LDA run on bilayer of α-In2Se3 (fourfold side down) on α-In2Se3 (fourfold side up) midway between AcBbA BcCaB and AcBbA CaAbC stacking, site order: bottom to top, uppercase = anion (remark: not checked against measurements; a layer's own planes slip at some shifts, so it may keep its form only by symmetry) finished: energy difference from the AcBbA BcCaB-stacked bilayer = 21.50 meV per unit cell, vertical separation between the closest atomic planes of neighboring layers = 3.046 angstrom